1. HfO2 in Pca21, interstitial O, charge -1, spin 1/2, about C1 symmetry, nucleus: O with 3 Hf at 2.03 to 2.18 Å, 2.37 Å from the atom with the most spin: HSE06 (remark: this charge is never the stable one; the electron may be partly the host's own) principal ¹⁷O hyperfine value (smallest in size) -0.78 MHz, principal ¹⁷O hyperfine value (middle in size) -0.92 MHz, principal ¹⁷O hyperfine value (largest in size) -10.2 MHz, core-polarization part of the isotropic ¹⁷O hyperfine coupling 2.29 MHz
2. NbPtGe in Pnma, r2SCAN structure, axes b < a < c: r2SCAN + Boltzmann transport with a constant relaxation time (remark: this method missed its lab check on Hall coefficients for a constant mean free path) ordinary weak-field Hall coefficient at 295 K (negative if electron-like) (field along a) -4.51 ×10⁻¹⁰ m³/C, ordinary weak-field Hall coefficient at 295 K (negative if electron-like) (field along b) -7.55 ×10⁻¹⁰ m³/C, ordinary weak-field Hall coefficient at 295 K (negative if electron-like) (field along c) -1.57 ×10⁻¹⁰ m³/C, ordinary weak-field Hall coefficient at 295 K (negative if electron-like) (averaged over directions) -4.54 ×10⁻¹⁰ m³/C
3. low-density amorphous InGaZnO₄ (5.53 g/cm³), O atom (neighbours Ga at 1.83 Å (which has 4 O), Zn at 2.02 Å (4 O), In at 2.11 Å (5 O); 2.98 Å from the defect) at interstitial H (charge -1; as H on metal; nearest metals Ga at 1.5 Å, Ga at 2.5 Å, Zn at 2.8 Å, Ga at 3.3 Å and Ga at 3.4 Å): LAK on r2SCAN geometries (remark: such values missed their lab check; a learned potential made the glass; usually not the lowest form at this charge; includes a lasting rearrangement of the glass) quadrupole coupling C_Q of ¹⁷O 2.50 MHz, field-gradient asymmetry η 0.47
4. clean Ru(0001) surface, H2O adsorbed on a full inhibitor layer of ethanol (bound by EtOH → C2H5O* + ½ H2; 5.7 per nm²), surface cell area 1.57 nm²: transition-state theory on optB88-vdW//r2SCAN+rVV10 (remark: r2SCAN+rVV10 missed its lab check on layers' densities and losses; includes a rearrangement of the surface) Arrhenius activation energy of molecular desorption (250 °C) 0.41 eV, log10 of the rate constant of molecular desorption in s⁻¹ (150 °C) 12.0, log10 of the rate constant of molecular desorption in s⁻¹ (250 °C) 12.9
5. SiO₂(101) surface (α-cristobalite) bearing 4.9 OH/nm² as single silanols, reaction O-Hf(OMe)3* + H2O → O-Hf(OH)(OMe)2* + MeOH (co-reactant's ligand exchange; following O-H* + Hf(OMe)4 → O-Hf(OMe)3* + MeOH; the grafted Hf is bonded to one O and one OH of the surface), 1.63 nm² supercell: r2SCAN+rVV10 (remark: not checked against measurements) adsorption energy before reaction (negative if bound) -0.93 eV, reaction energy (from the separated reactants to the separated products) 0.03 eV, reaction energy (from the separated reactants to the adsorbed products, before desorption) -0.79 eV, desorption energy of the gaseous product 0.82 eV
6. second intermediate in the aqueous cleavage of the Si-N bond of Si(NH2)3-NHSiH3 (a cluster model of silicon nitride) by OH⁻ with N(CH3)4⁺, 3 further explicit waters, etchant at 1 mol/L, its parts already together, associative path; at this point: adduct: B3LYP-D4/C-PCM Si-N distance (bond to the leaving group) 1.758 Å, Si-O distance (new bond) 1.762 Å, angle between the new bond and the bond to the leaving group 93 degrees
7. amorphous Si4O5N2, one CO molecule, at one cell's lowest site, centred 2.69 Å from the nearest atom of the undisturbed glass, closest contact C to O 2.78 Å: rev-vdW-DF2 on r2SCAN+rVV10 geometries (remark: not checked against measurements; a learned potential made the glass; for the intact gas, which may also react with the glass) solution energy (from the free gas, negative if bound) -0.05 eV
8. a free-standing (112) film of 8 cation layers cut from tetragonal (P42/nmc) Hf0.5Zr0.5O2, indexed on a 3.6 × 3.6 × 5.2 Å cell, Hf and Zr in alternate planes, with 1 × (O replaced by NH) on each face per 37 Å² cell: LDA on r2SCAN+rVV10 geometries (remark: not checked against measurements) energy of the crystal that it was cut from relative to the bulk monoclinic (P21/c) phase 84.7 meV per cation